DFT results

Ta3WMo2 (P4/mmm), (101) surface, 6.1 Å film | HSE06 hybrid DFT | work function 3.85 eV